Calculated properties

RhCuSn4 (space group I41/amd) | r2SCAN | mean atoms-in-molecules (AIM) charge on Rh -0.91 e | mean atoms-in-molecules (AIM) charge on Cu -0.38 e | mean atoms-in-molecules (AIM) charge on Sn 0.32 e
Pd₂MgCa₈ (space group C2/m, #12) | r2SCAN | width of the energy range where the principal components of Re ε differ in sign 0.00 eV | average imaginary part of the interband relative permittivity (800–2500 nm) 36